Computed values

formula & space group & case & method & Bader charge of Zr (one atom 3.9 Å from the defect's centre) [e] & Bader charge of O (one atom 4.0 Å from the defect's centre, the lower in value of 2 sorts there) [e] & Bader charge of O (one atom 4.0 Å from the defect's centre, the higher in value of 2 sorts there) [e] & Bader charge of O (one atom 4.2 Å from the defect's centre) [e] \\
\hline
monoclinic ZrO2 & P21/c & interstitial O next to interstitial O, charge +2 & r²SCAN & 2.68 & -1.35 & -1.28 & -1.27 \\